DFT results

Task: estimate the GGA-PBEsol result for O at the Σ5 (210)[001] symmetric tilt grain boundary in fcc Cu (1.17 solute atoms per nm²) (remark: the same calculation in r2SCAN missed its lab check).
Answer: segregation energy from its most stable site in bulk Cu (negative if bound) (most stable site) -1.17 eV